Simulation summary

a-In-Ga-O (cation ratio In:Ga = 3:1), In atom (with a share of the trapped electrons; neighbours O at 2.11, 2.16 and 2.19 Å; nearest metal In at 2.77 Å; 4.14 Å from the defect) at interstitial H (charge -1; as a hydroxyl; nearest metals In at 2.4 Å, In at 2.5 Å, In at 2.6 Å, Ga at 2.9 Å and In at 2.9 Å) / LAK on r2SCAN geometries (remark: such values missed their lab check, which had only other elements; a learned potential made the glass; it may ionize in a larger cell; metals trap two of the electrons, and in HSE06 such forms are almost never as stable as charge +1) / ¹¹⁵In nuclear quadrupole coupling constant (C_Q) -484 MHz / EFG tensor asymmetry 0.18
Ge in place of one Ni atom 3.8 Å below the Ni-terminated δ-Ni2Si(100) surface, axes b < a < c, Ge relaxes off the site / RPBE on rescaled rev-vdW-DF2 geometries (remark: the same calculation in rev-vdW-DF2 missed its lab check on pure metals; the clean slab may be magnetic; a host atom moved far off its site) / reaction energy for substituting Ge for Ni, consuming solid Ge and forming ferromagnetic solid Ni 1.61 eV
clean TiN(100), reaction C4H9S* → C4H8 + SH* at a full inhibitor layer of butanethiol (bound by BuSH → C4H9S* + ½ H2; 5.6 per nm²), 1.78 nm² cell / r2SCAN+rVV10 / newly formed H-S bond length in the product 1.36 angstrom
(10$\bar{1}$0) surface of fluorinated wurtzite-type ZnO, 11.9 F atoms/nm², ligand transfer F* + Ga(CH3)3 → CH3* + GaF(CH3)2, which hands CH3 to a top Zn atom (originally bonded to 4 F and 1 O), 1.34 nm² cell / RPBE//r2SCAN+rVV10 (remark: not checked against measurements; the surface is metastable, as it has a lower form) / adsorption energy of the reactant in the initial state, negative when bound 0.41 eV / ΔE$_{rxn}$ (separated reactants → separated products) 0.34 eV / reaction energy before product desorption, relative to the separated reactants 0.18 eV / E$_{des}$ of the gaseous product 0.16 eV / net reaction energy including product desorption, relative to the separated reactants, for the lowest-energy surface form found -0.10 eV